DFT results

* 3C-SiC (F-43m), Ni on Si's site: hybrid DFT (HSE06) (remark: less sure for a partly filled d or f shell; a charge may not be stable; this method missed its lab check) transition level above valence band (+2/+1) 0.11 eV, transition level below conduction band (+2/+1) 2.11 eV
* monoclinic ZrO2, manganese atom occupying a zirconium lattice site (Mn_{Zr}): DD-RSH-CAM (remark: less sure for a partly filled d or f shell; the carriers may be the host's own; a charge may not be stable; this method missed its lab check) transition level above valence band (+3/+1) 1.36 eV, transition level below conduction band (+3/+1) 4.93 eV
* vanadium on W's site in free-standing monolayer WS2 (2H) under 2% biaxial compression: dielectric-dependent range-separated hybrid r2SCAN (remark: depends on the cell's size; such values missed their lab check) transition level above valence band (+1/0) 0.09 eV, transition level below conduction band (+1/0) 3.03 eV, transition level relative to the vacuum level (+1/0) -6.26 eV
* β-Si3N4 (P6_3/m, No. 176), antisite silicon on the nitrogen sublattice (Si_{N}), N site, CN = 3 (Si), d_avg = 1.73 Å, M = 0 μB (q = +1), 1 μB (q = 0): DD-r2SCAN (remark: one charge is never the lowest (negative U)) transition level above valence band (+1/0) 4.15 eV, transition level below conduction band (+1/0) 2.80 eV